Zr5Bi [Cmmm], (131) surface / r2SCAN meta-GGA / electron work function 3.88 eV
Sc2Zn [Cmcm], (011) surface / r2SCAN meta-GGA / electron work function 3.29 eV
Mn3Fe5 [Cmmm], (221) surface / r2SCAN meta-GGA / electron work function 4.60 eV
tetragonal Y5AlSe4 (001) [I4/m, No. 87] / r2SCAN meta-GGA / electron work function 2.99 eV